First-principles data

At the GGA-PBEsol level, NaLiMn3Te4 [Cm] shows a theoretical density of 4.750 g/cm3, a mean NN distance of 2.731 Å, an a of 16.65 Å, a b-axis length of 4.335 Å, a c of 7.682 Å and a cell angle beta (conventional cell) of 117.2 °. At the r²SCAN level, tungsten(VI) sulfide (WS₃) [#129] shows a theoretical density of 3.855 g/cm3, a mean NN distance of 2.214 Å, an a of 6.335 Å, a c of 6.011 Å and a ⟨dNN⟩ for S of 2.248 Å. At the r²SCAN level, Zr₈SnSi₃Ge₄ [#8] shows a theoretical density of 6.725 g/cm3, a mean NN distance of 2.670 Å, an a of 10.84 Å, a b-axis length of 7.825 Å, a c of 8.937 Å and a cell angle beta (conventional cell) of 127.1 °. At the GGA-PBEsol level, Fe₂Ir₂O₇ [#227] (remark: not the ground state) shows a theoretical density of 8.921 g/cm3, a mean NN distance of 1.989 Å, an a of 9.675 Å and a mean separation ⟨d⟩ between iron and its 8 closest neighbors of 2.221 Å.